Calculated properties

Within r2SCAN + spin-orbit coupling, tetragonal Sc₂MnIn (P4/mmm) is found to have a total spin magnetisation (μ₀M_spin) of 0.42 T.
Within r2SCAN + spin-orbit coupling, Na2Cu(CO3)(SO4) (P21/m) is found to have a total spin magnetisation (μ₀M_spin) of 0.08 T.
Ti5Fe4Ni (P4/mmm) was studied in r2SCAN + spin-orbit coupling, where its total spin magnetisation (μ₀M_spin) equals 0.12 T.
Within r2SCAN + spin-orbit coupling, cubic Co₇Zn (Fm-3m) is found to have a total spin magnetisation (μ₀M_spin) of 1.65 T.
Within r2SCAN + spin-orbit coupling, tetragonal V₄CrMn₅ (P4/mmm) is found to have a total spin magnetisation (μ₀M_spin) of 0.13 T.
Within r2SCAN + spin-orbit coupling, cubic TiFeZn₄ (F-43m) is found to have a total spin magnetisation (μ₀M_spin) of 0.07 T.
tetragonal MgMnNi₂ (P4/mmm) was studied in r2SCAN + spin-orbit coupling, where its total spin magnetisation (μ₀M_spin) equals 1.12 T.
Within r2SCAN + spin-orbit coupling, cubic Fe₂AlSi (Fm-3m) is found to have a total spin magnetisation (μ₀M_spin) of 0.10 T.
TiVPtZn (F-43m) was studied in r2SCAN + spin-orbit coupling, where its total spin magnetisation (μ₀M_spin) equals 0.60 T.
CaNi4Ag (F-43m) was studied in r2SCAN + spin-orbit coupling, where its total spin magnetisation (μ₀M_spin) equals 0.26 T.
Within r2SCAN + spin-orbit coupling, orthorhombic Fe₆Ni₅Cu (Cmmm) is found to have a total spin magnetisation (μ₀M_spin) of 1.79 T.
Within r2SCAN + spin-orbit coupling, trigonal Fe₂Zn (P-3m1) is found to have a total spin magnetisation (μ₀M_spin) of 1.52 T.